Within BLYP, a neutral indium-site vacancy (V<sub>In</sub>) (next to 3 Ag, 5 Au and 4 In) in Ag<sub>4</sub>Au<sub>5</sub>In<sub>3</sub> (Cm) (vs. pure elements, 36 atoms/cell) (remark: doubtful: it includes the strain energy of another functional's geometry) is found to have a formation energy E<sub>f</sub> of -0.56 eV. Within HSE06, a neutral N vacancy (site 2 of 3) in In2GaN3 (Cc) (36-atom cell, from the pure elements) (remark: doubtful: it includes the strain energy of another functional's geometry) is found to have a formation energy E<sub>f</sub> of 2.17 eV. A neutral phosphorus antisite on the nitrogen site (P<sub>N</sub>) (site 1 of 2) in As<sub>3</sub>Ga<sub>7</sub>N<sub>2</sub>P<sub>2</sub> (P1) (vs. pure elements, 28 atoms/cell) was studied in PBEsol+D3(BJ) (remark: doubtful: it includes the strain energy of another functional's geometry), where its formation energy E<sub>f</sub> equals -0.10 eV. A neutral Kr interstitial in Y5TeSe5 (P-1) (33-atom cell, from the pure elements) was studied in PBEsol, where its formation energy E<sub>f</sub> equals 2.27 eV.